Compound; Symmetry; Case; Functional; Remark; Result; experimental value
Mo2V2C3; R3m; at 8 GPa; DFT (r2SCAN); -; density of states within about 0.2 eV of the Fermi level 0.559 states/eV per atom; -
monoclinic TaNb3Ru2Si4; Cm; -; hybrid DFT (HSE06); -; density of states within about 0.2 eV of the Fermi level 0.453 states/eV per atom; -
CaSe; Pm-3m; -; hybrid DFT (HSE06); -; theoretical band gap 1.57 eV; CaSe (phase not stated): band gap 3.85 eV (2 K, indirect, X-Γ)
orthorhombic KHg2F5; Immm; -; PET-MAD-S 1.6 (machine-learned potential); -; lowest optical phonon at the zone centre (negative if imaginary) -41.57 cm⁻¹; -
MnCuCo4Sn2; P4/mmm; +0.75% biaxial strain in the (001) plane; HISS; doubtful: it relaxed to a cell whose proportions differ from the given one's by over 8%; theoretical band gap 0.00 eV; -
tetragonal SrHg2Ga2; P4/nmm; +2% biaxial strain in the (110) plane; BEEF-vdW; -; theoretical band gap 0.00 eV; -
trigonal Rb3K3Cd6AsP5; P31m; -; DFT-LDA; doubtful: it includes the strain energy of another functional's geometry; formation energy -0.36 eV per atom; -
rhombohedral BaLi4Bi2; R-3m; -; DFT (r2SCAN); -; electron effective mass 0.39 electron masses; -